DFT results

When P substituting for N (site 4 of 4) in Ta3Nb5C4N4 (space group Cm) (1 in 12) is calculated with r²SCAN, the N(E) within ~0.4 eV of E_F is 0.378 states/eV per atom.
We ran r2SCAN+D3(BJ) on Hf2Se3Te (space group P3m1, trigonal) and found that its N(E) within ~0.4 eV of E_F is 0.142 states/eV per atom.
We ran LDA on CaCu3S3 (space group R-3, rhombohedral) and found that its N(E) within ~0.4 eV of E_F is 0.620 states/eV per atom.
We ran MVS on Cl_F in cubic KCuF3 (16.7% Cl) and found that its N(E) within ~0.4 eV of E_F is 0.330 states/eV per atom.
We ran GGA-PBEsol on Ga_B (site 1 of 3) in Nb2B3 (space group C2/c, monoclinic) (1 in 30) and found that its N(E) within ~0.4 eV of E_F is 0.286 states/eV per atom.
When H_i× in Ba4Mg5La (space group P4/mmm, tetragonal) (40-atom cell) is calculated with mTASK, the N(E) within ~0.4 eV of E_F is 0.749 states/eV per atom.
When a neutral Ti vacancy (site 2 of 5) in Ti12PtIn3 (space group P4/mmm) (32-atom cell) is calculated with SG4, the N(E) within ~0.4 eV of E_F is 1.359 states/eV per atom.
When Bi_Ta in TiTaSn4 (space group I4/mcm, tetragonal) (1 in 4) is calculated with HSE06, the N(E) within ~0.4 eV of E_F is 0.427 states/eV per atom.